r²SCAN+rVV10 gives a Cl atom (bonded to Ge of the surface) of reacted SiH2Cl2 (split into ClH2Si (on Ge) and Cl (on Ge)) on clean Ge(100)-p(2×2) with buckled dimers (coverage 0.78 × 10¹⁴ cm⁻²) (remark: other products may be lower) a Cl–Ge bond length to the surface of 2.20 angstrom and a height h above the top non-H atom of the adsorbate-free slab of 1.6 angstrom.